DFT results

Compound  Case  Theory  Result
orthorhombic antipolar Hf0.5Zr0.5O2 (space group No. 61, Pbca) containing zinc on 3.12% of its cation sites and charge-balancing oxygen vacancies on 1.56% of its O sites  clamped to the polar phase's (111) plane at +2% biaxial strain, in its own lowest orientation, one quasi-random Zr16Hf15ZnO63 cell  r²SCAN+rVV10  effective coordination number (ECN) of Zn 5.8; average bond length l_av of Zn 2.163 Å; effective coordination number (ECN) of Hf 6.7; average bond length l_av of Hf 2.142 Å; effective coordination number (ECN) of Zr 6.7; average bond length l_av of Zr 2.163 Å
h-BN-like ZnS with 50% Cd substitution on the cation sublattice, layers constrained to be planar  stress-free, one quasi-random Zn24Cd24S48 cell  r²SCAN+rVV10  effective coordination number (ECN) of Zn 3.4; average bond length l_av of Zn 2.336 Å; effective coordination number (ECN) of Cd 4.3; average bond length l_av of Cd 2.569 Å; effective coordination number (ECN) of S 3.6; average bond length l_av of S 2.433 Å
selenium-substituted Zn0.67Mg0.33O in the layered hexagonal structure held planar, with 4.17% of anion sites occupied by Se  stress-free, one quasi-random Zn32Mg16O46Se2 cell  r²SCAN+rVV10  effective coordination number (ECN) of Zn 4.1; average bond length l_av of Zn 2.025 Å; effective coordination number (ECN) of Mg 4.6; average bond length l_av of Mg 2.032 Å; effective coordination number (ECN) of O 4.4; average bond length l_av of O 2.026 Å
zinc blende ZnS with Cd on 41.7% of the cation sites  stress-free, one quasi-random Zn28Cd20S48 cell  r²SCAN+rVV10  effective coordination number (ECN) of Zn 4.0; average bond length l_av of Zn 2.339 Å; effective coordination number (ECN) of Cd 4.0; average bond length l_av of Cd 2.517 Å; effective coordination number (ECN) of S 3.9; average bond length l_av of S 2.397 Å